First-principles data

1. 4H-SiC, Ru_{Si} defect, 4H polytype, charge -1, spin 1/2, on the hexagonal site of Si, about Cs symmetry, nucleus: Ru with 4 C at 2.00 to 2.07 Å, part of the defect and with the most spin: r²SCAN on HSE06 geometries (remark: not checked against measurements) CQ(¹⁰¹Ru) -219 MHz
2. Ge, Ru_{Ge} defect, at the measured lattice, charge -1, spin 1/2, about C3v symmetry, nucleus: Ru with 4 Ge at 2.34 to 2.37 Å, part of the defect and with the most spin: r²SCAN on HSE06 geometries (remark: not checked against measurements; sensitive to the k-mesh; rough, as it's sensitive to the k-mesh) CQ(¹⁰¹Ru) -109 MHz